Na2Sc2As2O [I4/mmm], [001] axis strained uniaxially by +1.2%
functional: DFT (r2SCAN)
mean transverse strain: -0.091 %

Pb3MgSe4 [R-3m], [1-100] axis strained uniaxially by -0.75%
functional: DFT (r2SCAN)
mean transverse strain: 0.236 %

W2C [P-31m], [0001] axis strained uniaxially by +1.6%
functional: DFT (r2SCAN)
mean transverse strain: -0.554 %

Sc3P2Bi [P63/mmc], [0001] axis strained uniaxially by -3%
functional: DFT (r2SCAN)
mean transverse strain: 1.071 %

In4NAs3 [P3m1], +2% uniaxial strain along [0001]
functional: DFT (r2SCAN)
mean transverse strain: -0.521 %

TiSi3NbC5 [P3m1], -1% uniaxial strain along [0001]
functional: DFT (r2SCAN)
mean transverse strain: 0.235 %

InAl6P7 [R3m], [11-20] axis strained uniaxially by +1%
functional: hybrid DFT (HSE06)
mean transverse strain: -0.252 %

PdAuIn [I4mm], -2.25% uniaxial strain along [001]
functional: DFT (r2SCAN)
mean transverse strain: 1.157 %

HgZn5S5Se [P3m1], [0001] axis strained uniaxially by -1.6%
functional: hybrid DFT (HSE06)
mean transverse strain: 0.444 %

gray As [R-3m], [1-100] axis strained uniaxially by +2%
functional: r2SCAN+D3(BJ)
mean transverse strain: -0.800 %

V4ZnAlC2 [P-6m2], +1% uniaxial strain along [1-100]
functional: DFT (r2SCAN)
mean transverse strain: -0.217 %

Hf2CoCu3Al2 [P3m1], [11-20] axis strained uniaxially by +1.6%
functional: DFT (r2SCAN)
mean transverse strain: -0.419 %

Ti2Rh [I4/mmm], [001] axis strained uniaxially by +1.5%
functional: DFT (r2SCAN)
mean transverse strain: -0.430 %

In3Sb2As [I4/mmm], [110] axis strained uniaxially by +1.6%
functional: DFT (r2SCAN)
mean transverse strain: -0.275 %

Ti3Co3GeSi2 [P-6], [0001] axis strained uniaxially by +1.5%
functional: DFT (r2SCAN)
mean transverse strain: -0.464 %

InCuAl2O4 [P-6m2], [11-20] axis strained uniaxially by -2.25%
functional: DFT (PBEsol)
mean transverse strain: 0.403 %

TaSiGe [P3112], [0001] axis strained uniaxially by -2.4%
functional: DFT (r2SCAN)
mean transverse strain: 0.480 %

UGeSe [I4/mmm], [001] axis strained uniaxially by +1%
functional: DFT (PBEsol)
mean transverse strain: -0.176 %

Cs4RbCuSb2 [R-3m], [1-100] axis strained uniaxially by -1%
functional: hybrid DFT (HSE06)
mean transverse strain: 0.539 %

HfTiAg10 [I4/mmm], [001] axis strained uniaxially by -1%
functional: DFT (r2SCAN)
mean transverse strain: 0.444 %

NbPt4S6Se4 [P3m1], +1.6% uniaxial strain along [11-20]
functional: r2SCAN+rVV10
mean transverse strain: -0.726 %

In5P4Sb [I-4m2], [001] axis strained uniaxially by -0.75%
functional: DFT (r2SCAN)
mean transverse strain: 0.265 %

Fe2NiB [I-4], +0.5% uniaxial strain along [001]
functional: DFT (r2SCAN)
mean transverse strain: -0.125 %

Au5Zn [P-62m], [0001] axis strained uniaxially by -1.5%
functional: DFT (r2SCAN)
mean transverse strain: 0.702 %